Computed values

r²SCAN run on crystalline Mo3VN4 on amorphous ZrO2 (remark: a learned potential made the glass) finished: work function of the separated electrode = 3.484 eV, work of separation W_sep without relaxation = 2.177 J/m^2
r²SCAN run on crystalline WN on an a-Al2O3 substrate, interfacial oxygen 2 nm⁻² (remark: a learned potential made the glass) finished: work function of the separated electrode = 5.013 eV, work of separation W_sep without relaxation = 2.892 J/m^2
r²SCAN run on largely disordered LuPt on an a-Al2O3 substrate (remark: a learned potential made the glass) finished: work function of the separated electrode = 3.128 eV, work of separation W_sep without relaxation = 3.444 J/m^2
r²SCAN run on crystalline NbPt on an a-Al2O3 substrate, interfacial oxygen 4.5 nm⁻² (remark: a learned potential made the glass) finished: work function of the separated electrode = 5.139 eV, work of separation W_sep without relaxation = 2.989 J/m^2
r²SCAN run on largely disordered HfRu on amorphous HfO2 with 7 O/nm² between them (remark: a learned potential made the glass) finished: work function of the separated electrode = 4.497 eV
r²SCAN run on crystalline Nb3TaC4 on an a-Al2O3 substrate, interfacial oxygen 2 nm⁻² (remark: a learned potential made the glass) finished: work function of the separated electrode = 5.443 eV, work of separation W_sep without relaxation = 2.559 J/m^2
r²SCAN run on crystalline Sr on an a-HfO2 substrate (remark: a learned potential made the glass) finished: work function of the separated electrode = 2.708 eV, work of separation W_sep without relaxation = 2.541 J/m^2
r²SCAN run on crystalline Ta3MoN4 on an a-HfO2 substrate, interfacial oxygen 4.5 nm⁻² (remark: a learned potential made the glass) finished: work function of the separated electrode = 6.332 eV
r²SCAN run on Al3Ir on an a-ZrO2 substrate (remark: a learned potential made the glass) finished: work function of the separated electrode = 4.094 eV, work of separation W_sep without relaxation = 2.300 J/m^2
r²SCAN run on crystalline W3Ni on amorphous HfO2 with 7 O/nm² between them (remark: a learned potential made the glass) finished: work function of the separated electrode = 5.481 eV, work of separation W_sep without relaxation = 2.503 J/m^2
r²SCAN run on crystalline Mo3WC4 on amorphous ZrO2 with 4.5 O/nm² between them (remark: a learned potential made the glass) finished: work function of the separated electrode = 5.523 eV
r²SCAN run on largely disordered Zr3Ni on an a-Al2O3 substrate, interfacial oxygen 2 nm⁻² (remark: a learned potential made the glass) finished: work function of the separated electrode = 3.330 eV, work of separation W_sep without relaxation = 4.060 J/m^2
r²SCAN run on crystalline Al3Ta on an a-Al2O3 substrate, interfacial oxygen 7 nm⁻² (remark: a learned potential made the glass) finished: work function of the separated electrode = 4.191 eV, work of separation W_sep without relaxation = 1.929 J/m^2
r²SCAN run on crystalline NbTaC2 on an a-ZrO2 substrate, interfacial oxygen 4.5 nm⁻² (remark: a learned potential made the glass) finished: work function of the separated electrode = 5.249 eV
r²SCAN run on Ta3Cr on an a-Al2O3 substrate (remark: a learned potential made the glass) finished: work function of the separated electrode = 3.836 eV, work of separation W_sep without relaxation = 2.713 J/m^2
r²SCAN run on crystalline Hf3Mo on an a-HfO2 substrate, interfacial oxygen 4.5 nm⁻² (remark: a learned potential made the glass) finished: work function of the separated electrode = 4.110 eV, work of separation W_sep without relaxation = 3.605 J/m^2